When WS$_4$ (Ibam, orthorhombic) is calculated with r2SCAN+rVV10, the enthalpy of formation is -0.20 eV atom⁻¹.
We ran PBEsol on ZnHf$_2$Si$_2$As$_2$ (P-4m2, tetragonal) and found that its enthalpy of formation is -0.64 eV atom⁻¹.
Measurements on SnS (Pnma) find a formation enthalpy of -100 kJ/mol (298 K). We ran r2SCANh on π-SnS (P213) (no spin) and found that its enthalpy of formation is -0.46 eV atom⁻¹.
When YBO3 (R32) is calculated with r2SCAN+rVV10, the enthalpy of formation is -3.36 eV atom⁻¹.
When NbTiBaKO$_6$ (Pmn2$_1$, orthorhombic) is calculated with r2SCAN, the enthalpy of formation is -3.09 eV atom⁻¹.
When VNbTiO$_6$ (C2/m, monoclinic) is calculated with r2SCAN, the enthalpy of formation is -3.00 eV atom⁻¹.
When gold dioxide (Pnnm, orthorhombic) is calculated with r2SCAN, the enthalpy of formation is 0.19 eV atom⁻¹.
When OsAl2 (Fddd) is calculated with HSEsol, the enthalpy of formation is -0.69 eV atom⁻¹.
We ran r2SCAN on Co$_3$Mn (P4/mmm, tetragonal) and found that its enthalpy of formation is -0.11 eV atom⁻¹.
We ran r2SCAN on DyNaF$_4$ (Pnma, orthorhombic) and found that its enthalpy of formation is -4.04 eV atom⁻¹.
When HfNbBi2 (Amm2) is calculated with r2SCAN+D4, the enthalpy of formation is -0.10 eV atom⁻¹.
When SnMgTeO$_6$ (P4$_2$nm, tetragonal) is calculated with r2SCAN, the enthalpy of formation is -1.83 eV atom⁻¹.
When Ti$_4$ZrN$_4$ (I4/m, tetragonal) is calculated with r2SCAN, the enthalpy of formation is -1.77 eV atom⁻¹.
When ReMo$_4$N$_3$ (P3m1, trigonal) is calculated with r2SCAN, the enthalpy of formation is -0.38 eV atom⁻¹.
We ran r2SCAN+U on TaCu$_3$O$_4$ (I23, cubic) and found that its enthalpy of formation is -1.62 eV atom⁻¹.
We ran r2SCAN on KMg$_4$P$_3$O$_{12}$ (Pnnm, orthorhombic) and found that its enthalpy of formation is -2.82 eV atom⁻¹.
When Nb$_7$Ta$_8$Ba$_2$O$_{32}$ (R3, rhombohedral) is calculated with r2SCAN, the enthalpy of formation is -3.00 eV atom⁻¹.
We ran r2SCAN on Li4Cu3Ge2C6 (P321) and found that its enthalpy of formation is -0.12 eV atom⁻¹.
When GaNi$_3$Te$_2$ (P6$_3$/mmc, hexagonal) is calculated with r2SCAN+rVV10, the enthalpy of formation is -0.22 eV atom⁻¹.
We ran HSE06 on Ta$_2$ZnCuCaN$_5$ (Cc, monoclinic) and found that its enthalpy of formation is -0.76 eV atom⁻¹.
When La2Lu5Pd4 (I4/mmm) is calculated with r2SCAN, the enthalpy of formation is -0.66 eV atom⁻¹.
We ran r2SCAN on SrMgTe$_2$O$_6$ (P2$_1$/c, monoclinic) and found that its enthalpy of formation is -2.00 eV atom⁻¹.
When AlReSi (I4mm, tetragonal) is calculated with HSE06, the enthalpy of formation is -0.60 eV atom⁻¹.
When Bi$_3$Cu$_3$MnMg$_2$ (Imm2, orthorhombic) is calculated with r2SCAN, the enthalpy of formation is -0.07 eV atom⁻¹.